Calculations on VBiPb₂O₆ (space group P4/mmm) with PBEsol+U (remark: not the ground state) yield an electronic density of states at the Fermi level N(EF) of 0.056 states/eV per atom, a degree of spin polarisation around EF of 13.83 % and a largest single-site spin moment (m_max) of 0.803 μ_B.

Calculations on an ultrathin sheet of Hf₂Te₃S₃ (in-plane strain: +3%, biaxial) with PET-MAD-S 1.6 (machine-learned potential) yield an energy difference ΔE with respect to the unstrained lattice of 8.283 meV per atom and a mean in-plane 2D stress (positive = tensile) of 1.463 N/m.

Calculations on KScTi2O6 (space group Amm2) with DFT (PBEsol) yield a heat of formation of -3.00 eV per atom.

With hybrid DFT (HSE06), we obtain for Cr₂BiTlO₆ (space group Pmm2) (lattice fixed to that of TlBiMo₂O₆) a largest single-site spin moment (m_max) of 2.639 μ_B.

Calculations on Ga6NP3Sb2 (space group P3m1) with MACE-MPA-0 (machine-learned potential) yield a second-order elastic constant C44 of 25.96 GPa, a Poisson's ratio from the Hill-averaged bulk and shear moduli of 0.358, an estimated Vickers hardness (empirical correlation) of 2.974 GPa, a polycrystalline longitudinal sound velocity of 4.281 km/s, a shear sound speed (polycrystalline) of 2.013 km/s and a Debye temperature from elastic constants of 241.2 K.

With DFT-LDA, we obtain for Nb₂LiCsO₆ (space group R3) (remark: doubtful: this method may have relaxed the cell to another structure than the given one) a directionally averaged hole effective mass (harmonic mean) of 3.572 m₀.

With MACE-MPA-0 (machine-learned potential), we obtain for Sn₂Pb₃S₂Se₃ (space group R3m) a bulk modulus B of 33 GPa.

With DFT (PBE), we obtain for AlGa₂As₃ (space group Cm) (ε_[100] = -1.5%, uniaxial) a longest As–X distance (X = first-shell neighbor) of 2.500 Å and a mean transverse normal strain of 0.357 %.